Q: What does DFT-PBEsol give for SrAgCu(100) surface in No. 119 (film thickness 6.4 Å)?
A: The surface energy γ is 0.85 J m-2.

Task: estimate the hybrid DFT (HSE06) result for NbCoP(100) surface in No. 62 (film thickness 6.1 Å).
Answer: E_vac − E_F 4.65 eV

Task: estimate the HSEsol result for the (001) surface of B-Ta2O5 in C2/c (8.1 Å film).
Answer: theoretical bandgap energy 4.45 eV
In experiments on Ta2O5 (phase not stated), the band gap is 4.0 eV (n-type).

Q: What does hybrid DFT (HSE06) give for K2AgVS4(010) surface in No. 70 (film thickness 9.6 Å)?
A: The E_vac − E_VBM is 5.37 eV.

Task: estimate the DFT (LDA) result for Sr substituting for K in perovskite KNiF3 in Pm-3m (1 in 6) (remark: doubtful: it includes the strain energy of another functional's geometry).
Answer: energy of substitution -2.16 eV

Q: What does rVV10 give for an atomically thin sheet of alpha-zirconium nitride chloride (1 monolayer)?
A: The hole effective mass (harmonic mean over directions) is 0.487 mₑ.

Task: estimate the DFT-PBEsol result for Hf2ZrNbN3 in No. 160.
Answer: atomic volume 12.9 Å^3/atom

Q: What does hybrid DFT (HSE06) give for a neutral interstitial O atom in MoRh2Al in No. 123 (relative to the pure elements, supercell of 32 atoms) (remark: doubtful: it includes the strain energy of another functional's geometry)?
A: The E_f is 0.75 eV.

Q: What does DFT (r2SCAN) give for Fe4CoAl2 in No. 166?
A: The net spin moment is 1.43 μB per atom.

Task: estimate the DFT (LDA) result for the (111) surface of Pd in Fm-3m (4.5 Å film).
Answer: DOS near E_F (about ±0.2 eV) 2.496 states/eV per atom

Q: What does DFT (r2SCAN) give for a (110)-cut slab of RhNiAl2 (thickness t ≈ 12 Å)?
A: The E_vac − E_F is 4.90 eV.

Q: What does DFT-PBEsol give for a neutral Ga-on-Ti antisite defect in TiGa6 in No. 194 (calculated in a cell of 28 atoms)?
A: The DOS near E_F (about ±0.4 eV) is 0.365 states/eV per atom.